| Compound | Symmetry | Method | Remark | Enthalpy of mixing ΔH_mix from the Fm-3m end members SnTe and SrTe [meV atom⁻¹] |
|---|---|---|---|---|
| tetragonal SnSrTe2 | P4/mmm, #123 | r²SCAN | doubtful: the cell and its end members may not have kept one structure | 40.96 |
| cubic SnSr3Te4 | Pm-3m, #221 | LDA | doubtful: the cell and its end members may not have kept one structure | 32.91 |